Calculated properties

Compound & Space group & Case & Method & Remark & ¹⁹F hyperfine A-tensor eigenvalue with the smallest absolute value [MHz] & Principal value of A(¹⁹F) with the second-largest magnitude [MHz] & ¹⁹F principal hyperfine coupling constant (largest in magnitude) [MHz] & Core-polarization contribution to the isotropic ¹⁹F hyperfine constant [MHz] \\
\hline
hafnium zirconate & Pc, monoclinic & F(O)-Si(Hf) complex, polar orthorhombic phase, Hf and Zr in alternate (001) planes, charge 0, spin 1/2, on the O site with 2 Hf and 1 Zr at a mean 2.11 Å, about C1 symmetry, nucleus: F with 1 Hf at 2.07 Å and 1 Zr at 2.19 Å, part of the defect, 2.64 Å from the atom with the most spin & HSE06 & this charge is never the stable one; in a test radical the isotropic part was over 25% off the all-electron value & 205 & 206 & 290 & -13.9 \\